Calculated properties

CH₃OH···SiF(OSiH₃)₃ product complex formed from HF and Si(OCH₃)(OSiH₃)₃ in the gas phase, singlet; second reactant: a molecular model of a methoxy group; surface modeled: silica
functional: ωB97M-V//ωB97X-D3(BJ)
remark: not checked against measurements
298 K enthalpy referenced to the isolated reactants: -66.0 kJ mol⁻¹

reactant complex of the gas-phase protolysis MoH2Cp2 + CH3OH → MoH2(CH3O)Cp + CpH, multiplicity = 1
functional: ωB97M-V//ωB97X-D3(BJ)
remark: not checked against measurements
298 K enthalpy referenced to the isolated reactants: -29.3 kJ mol⁻¹

an intermediate of the gas-phase oxidative addition RhCl(CO) + SiH4 → RhH(SiH3)Cl(CO), triplet, with both the old and the new bonds, off the path
functional: PW6B95-D3(BJ)//ωB97X-D3(BJ)
remark: not checked against measurements
298 K enthalpy referenced to the isolated reactants: -52.3 kJ mol⁻¹

pre-reaction complex in the gas-phase reaction of WF₆ with Si(NH₂)(OSiH₃)₃ to give W(NHSi(OSiH₃)₃)F₅ and HF, singlet; second reactant: a molecular model of an amino group on oxide; surface modeled: silicon oxynitride
functional: PW6B95-D3(BJ)//ωB97X-D3(BJ)
remark: not checked against measurements
298 K enthalpy referenced to the isolated reactants: -43.6 kJ mol⁻¹

prereaction complex for the ligand exchange IrF₆(g) + AlH₃(g) → IrHF₅(g) + AlH₂F(g), spin multiplicity 4
functional: ωB97M-V//ωB97X-D3(BJ)
remark: not checked against measurements; a structure keeps a stray imaginary mode; strong spin-orbit coupling is left out
298 K enthalpy referenced to the isolated reactants: -232.9 kJ mol⁻¹

reactant complex of the gas-phase abstraction Ru(CH3)Cp(CO)2 + H → Ru(CH2)Cp(CO)2 + H2, calculated as a doublet
functional: r2SCAN-D4//ωB97X-D3(BJ)
remark: not checked against measurements
298 K enthalpy referenced to the isolated reactants: -0.7 kJ mol⁻¹

product complex of the gas-phase silylation Ta(N(CH3)2)5 + SiH4 → Ta(N(CH3)2)4(SiH3) + HN(CH3)2, multiplicity = 1
functional: PBE0-D3(BJ)//ωB97X-D3(BJ)
remark: not checked against measurements
298 K enthalpy referenced to the isolated reactants: 13.0 kJ mol⁻¹

initial complex formed between MoO₂F₂ and SiCl₂ in the gas phase en route to the insertion product MoO₂(SiCl₂F)F, multiplicity = 1
functional: PBE0-D3(BJ)//ωB97X-D3(BJ)
remark: not checked against measurements
298 K enthalpy referenced to the isolated reactants: -54.4 kJ mol⁻¹

exit-channel complex of the gas-phase TaF₅ + AlH₃ → TaHF₄ + AlH₂F ligand exchange, multiplicity = 1
functional: r2SCAN-D4//ωB97X-D3(BJ)
remark: not checked against measurements
298 K enthalpy referenced to the isolated reactants: -136.6 kJ mol⁻¹

reactant-side complex in the gas-phase protolytic ligand exchange TaCl₅ + (CH₃)₃CNH₂ → Ta((CH₃)₃CNH)Cl₄ + HCl, multiplicity = 1
functional: PW6B95-D3(BJ)//ωB97X-D3(BJ)
remark: not checked against measurements
298 K enthalpy referenced to the isolated reactants: -123.9 kJ mol⁻¹

reactant complex of the gas-phase oxidative addition Ir(acac) + CH3OH → IrH(CH3O)(acac), singlet; acac: acetylacetonate
functional: r2SCAN-D4//ωB97X-D3(BJ)
remark: not checked against measurements
298 K enthalpy referenced to the isolated reactants: -118.0 kJ mol⁻¹

post-reaction complex of the gas-phase protolysis Rh(CH₂CHCH₂)(CO)₂ + HI → RhI(CO)₂ + CH₃CHCH₂, multiplicity = 1
functional: ωB97M-V//ωB97X-D3(BJ)
remark: not checked against measurements
298 K enthalpy referenced to the isolated reactants: -118.3 kJ mol⁻¹